formula & space group & case & functional & remark & result \\
\hline
m-ZrO2(-111) (hydroxylated, 4.5 bridging OH per nm²) & - & ordered monolayer of the silanetriol C8H20O3Si (O-H* + R-Si(OH)3 → O-Si(OH)2R* + H2O, R = octyl) & r2SCAN+rVV10 on rev-vdW-DF2 geometries & not checked against measurements; the silanes aren't cross-linked; a small difference, which magnifies errors; at one density or more, includes a rearrangement of the surface; at one density or more, protons moved, so the layer isn't quite the equation's product & incremental reaction energy per added molecule (2.25 → 4.51 nm⁻², negative if exothermic) -1.3 eV \\
β-Si3N4 & P63/m & C on Si's site next to a vacancy of N, on the N site with 3 Si neighbours at a mean 1.74 Å, net spin 1 μB at charge -2 and 0 μB at charge -3, in a metastable form at charge -3 & DD-r2SCAN & the same atoms are lower as another defect; such values missed their lab check & PL FWHM (0 K, hole capture, initial charge -3) 0.61 eV \\
hydroxylated rutile SnO2(110) with 4.7 on-top OH and 4.7 bridging OH per square nanometre & - & reaction O-H* + AlMe3 → O-AlMe2* + CH4 (first ligand exchange), A = 1.29 nm² per surface cell & r2SCAN+rVV10 & other bonds change too; sensitive to the slab's thickness & Al-O bond length of the newly formed bond in the product 1.84 Å \\
a-Al2O3 on a-InGaZnO4 & - & O atom (bonded to 3 Al at 1.73 to 1.93 Å; 2.2 Å from the defect's centre; 2.3 Å into the amorphous Al2O3 from the interface) at an O vacancy (charge +2; 0.4 Å into the amorphous Al2O3 from the interface) in a stack & HSE06 ΔSCF & atoms' shifts narrowly missed their lab check; one small model of the interface; includes a wider rearrangement of the stack; an unsure alignment; atoms move off their sites & O 1s XPS peak shift toward higher binding energy from the average position inside the amorphous Al2O3 before the defect is introduced 0.69 eV \\